Computed values

| Crystal | Case | Theory | Shortest distance from the molecule's N to the surface's Cu [Å] | Maximum relative elongation of the molecule's Si–N bonds on adsorption [%] | net charge of the adsorbed molecule by Bader charge analysis [e] |
|---|---|---|---|---|---|
| bare Cu(111) | tris(dimethylamino)(methyl)silane adsorbed, 0.88 nm² cell | r2SCAN+rVV10 | 2.34 | 4 | 0.01 |